Calculated properties

According to DFT-PBEsol, cubic NbScSr2O6 (space group Fm-3m) has a shear modulus (Hill average) of 97.08 GPa, a Young's modulus (Hill average) of 243.2 GPa, an elastic constant C11 of 328.4 GPa, an elastic constant C12 of 81.53 GPa and an elastic constant C44 of 82.61 GPa.
According to SevenNet-0 (machine-learned potential), CoIn2Cu (space group P4/mmm) (remark: not the ground state) has a shear modulus (Hill average) of 18.32 GPa, a Young's modulus (Hill average) of 52.13 GPa, an elastic constant C11 of 123.0 GPa, an elastic constant C12 of 108.5 GPa, an elastic constant C13 of 104.6 GPa and an elastic constant C33 of 125.6 GPa.
At the DFT-PBEsol level, MgAgInTe3 (space group Cm) shows a shear modulus (Hill average) of 12.67 GPa, a Young's modulus (Hill average) of 34.44 GPa, a Poisson's ratio (Hill average) of 0.359, a longitudinal speed of sound in a polycrystal of 3.312 km/s and a transverse speed of sound in a polycrystal of 1.553 km/s.
At the PET-MAD-S 1.6 (machine-learned potential) level, AlGeO3 (space group P-31m) shows a shear modulus (Hill average) of 70.51 GPa, a Young's modulus (Hill average) of 180.0 GPa, an elastic constant C11 of 314.4 GPa, an elastic constant C12 of 85.34 GPa, an elastic constant C13 of 64.17 GPa and an elastic constant C33 of 191.9 GPa.
At the PET-OMAD-S (machine-learned potential) level, hexagonal AgTi6Sb2 (space group P-62m) shows a shear modulus (Hill average) of 46.65 GPa, a Young's modulus (Hill average) of 123.9 GPa, an elastic constant C11 of 189.5 GPa, an elastic constant C12 of 90.32 GPa, an elastic constant C13 of 101.7 GPa and an elastic constant C33 of 130.0 GPa.
According to PET-MAD-S 1.6 (machine-learned potential), antiperovskite Mg3NBi has a shear modulus (Hill average) of 50.33 GPa, a Young's modulus (Hill average) of 122.0 GPa, an elastic constant C11 of 119.5 GPa, an elastic constant C12 of 46.31 GPa, an elastic constant C44 of 62.33 GPa and a Poisson's ratio (Hill average) of 0.212.
At the PET-OMat-S (machine-learned potential) level, rhombohedral Zn2HgMgS4 (space group R3m) shows a shear modulus (Hill average) of 23.77 GPa, a Young's modulus (Hill average) of 62.84 GPa, an elastic constant C11 of 91.11 GPa, an elastic constant C12 of 44.11 GPa, an elastic constant C13 of 37.42 GPa and an elastic constant C33 of 110.4 GPa.
At the Stillinger-Weber (force field) level, monoclinic CdZn5Te5Se (space group Cm) shows a shear modulus (Hill average) of 22.65 GPa, a Young's modulus (Hill average) of 59.79 GPa, a highest zone-centre vibration of the computed cell of 296.6 cm⁻¹, an energy of mixing from Cd6Te5Se and Zn6Te5Se in the Cm structure of 8.224 meV/atom, a Poisson's ratio (Hill average) of 0.320 and a longitudinal speed of sound in a polycrystal of 3.885 km/s.
According to SevenNet-l3i5 (machine-learned potential), orthorhombic PdRb2F3Cl (space group Amm2) has a shear modulus (Hill average) of 7.79 GPa, a Young's modulus (Hill average) of 19.57 GPa, a Poisson's ratio (Hill average) of 0.256, a longitudinal speed of sound in a polycrystal of 2.580 km/s, a transverse speed of sound in a polycrystal of 1.478 km/s and an elastic Debye temperature of 168.1 K.
According to DFT-PBEsol, tetragonal BaSrSi (space group P4_2/mmc) has a shear modulus (Hill average) of 12.58 GPa, a Young's modulus (Hill average) of 32.37 GPa, an elastic constant C11 of 41.80 GPa, an elastic constant C12 of 23.14 GPa, an elastic constant C13 of 11.77 GPa and an elastic constant C33 of 51.08 GPa.
According to PET-OMAD-S (machine-learned potential), triclinic AgIn3Au4Sr4 (space group P1) has a shear modulus (Hill average) of 15.88 GPa, a Young's modulus (Hill average) of 43.24 GPa, a highest zone-centre vibration of the computed cell of 145.8 cm⁻¹, an energy of mixing from SrAuAg and SrAuIn in the C2/m structure of 8.712 meV/atom, a Poisson's ratio (Hill average) of 0.362 and a longitudinal speed of sound in a polycrystal of 2.910 km/s.
At the DFT-PBEsol level, trigonal Hg6S4SeTe (space group P3m1) shows a shear modulus (Hill average) of 14.33 GPa, a Young's modulus (Hill average) of 39.49 GPa, an elastic constant C11 of 74.26 GPa, an elastic constant C12 of 47.21 GPa, an elastic constant C13 of 38.60 GPa and an elastic constant C33 of 87.19 GPa.
At the DFT-PBEsol level, cubic Ga2MgSe4 (space group Fd-3m) shows a shear modulus (Hill average) of 20.56 GPa, a Young's modulus (Hill average) of 55.64 GPa, an elastic constant C11 of 73.59 GPa, an elastic constant C12 of 57.99 GPa and an elastic constant C44 of 38.41 GPa.
At the PET-MAD-S 1.6 (machine-learned potential) level, LaPdSi (space group P63/mmc) shows a shear modulus (Hill average) of 25.55 GPa, a Young's modulus (Hill average) of 69.42 GPa, an elastic constant C11 of 138.9 GPa, an elastic constant C12 of 98.52 GPa, an elastic constant C13 of 52.44 GPa and an elastic constant C33 of 92.03 GPa.
According to DFT-PBEsol, Cs2Mg2CuAgSe4 (space group C2/m) has a shear modulus (Hill average) of 10.49 GPa, a Young's modulus (Hill average) of 27.08 GPa, a highest zone-centre vibration of the computed cell of 335.8 cm⁻¹, a Poisson's ratio (Hill average) of 0.290, a longitudinal speed of sound in a polycrystal of 2.752 km/s and a transverse speed of sound in a polycrystal of 1.495 km/s.
According to SevenNet-l3i5 (machine-learned potential), Ni6GeSi2 (space group P-6) (remark: doubtful: it relaxed to a cell whose proportions differ from the given one's by over 8%) has a shear modulus (Hill average) of 41.47 GPa, a Young's modulus (Hill average) of 114.9 GPa, an elastic constant C11 of 255.4 GPa, an elastic constant C12 of 144.8 GPa, an elastic constant C13 of 163.5 GPa and an elastic constant C33 of 157.3 GPa.
According to MACE-MPA-0 (machine-learned potential), cubic Hf3MgC4 (space group Pm-3m) has a shear modulus (Hill average) of 136.6 GPa, a Young's modulus (Hill average) of 337.4 GPa, an elastic constant C11 of 425.6 GPa, an elastic constant C12 of 105.0 GPa, an elastic constant C44 of 122.8 GPa and a Poisson's ratio (Hill average) of 0.235.
At the PET-OMat-S (machine-learned potential) level, Ta2GeC (space group R3m) shows a shear modulus (Hill average) of 114.8 GPa, a Young's modulus (Hill average) of 291.8 GPa, an elastic constant C11 of 330.5 GPa, an elastic constant C12 of 140.9 GPa, an elastic constant C13 of 147.7 GPa and an elastic constant C33 of 375.5 GPa.
At the PET-OMat-S (machine-learned potential) level, tetragonal PtTi2Si2 (space group P4/mbm) shows a shear modulus (Hill average) of 89.99 GPa, a Young's modulus (Hill average) of 227.8 GPa, an elastic constant C11 of 300.6 GPa, an elastic constant C12 of 121.5 GPa, an elastic constant C13 of 110.4 GPa and an elastic constant C33 of 203.7 GPa.
At the optB88-vdW level, tetragonal ordered Sr0.5Ca0.5O (space group I4_1/amd) shows a shear modulus (Hill average) of 69.52 GPa, a Young's modulus (Hill average) of 170.1 GPa, an elastic constant C11 of 201.8 GPa, an elastic constant C12 of 49.68 GPa and an elastic constant C13 of 52.33 GPa.
At the SevenNet-l3i5+D3(BJ) (machine-learned potential) level, NaGeP (space group R3m) shows a shear modulus (Hill average) of 24.36 GPa, a Young's modulus (Hill average) of 62.39 GPa, an elastic constant C11 of 100.9 GPa, an elastic constant C12 of 39.87 GPa, an elastic constant C13 of 24.32 GPa and an elastic constant C33 of 63.74 GPa.
According to MACE-MPA-0 (machine-learned potential), Sc3GeSe2 (space group Immm) has a shear modulus (Hill average) of 52.88 GPa, a Young's modulus (Hill average) of 125.6 GPa, a Poisson's ratio (Hill average) of 0.187, a longitudinal speed of sound in a polycrystal of 5.304 km/s, a transverse speed of sound in a polycrystal of 3.290 km/s and an elastic Debye temperature of 393.3 K.
According to PET-OMat-S (machine-learned potential), Fe5Pb (space group P-3m1) has a shear modulus (Hill average) of 41.88 GPa, a Young's modulus (Hill average) of 111.5 GPa, an elastic constant C11 of 207.0 GPa, an elastic constant C12 of 88.30 GPa, an elastic constant C13 of 63.92 GPa and an elastic constant C33 of 158.2 GPa.
At the Stillinger-Weber (force field) level, rhombohedral ordered Hg0.75Zn0.25S (space group R3m) shows a shear modulus (Hill average) of 26.66 GPa, a Young's modulus (Hill average) of 71.86 GPa, an elastic constant C11 of 118.2 GPa, an elastic constant C12 of 59.72 GPa, an elastic constant C13 of 57.45 GPa and an elastic constant C33 of 122.3 GPa.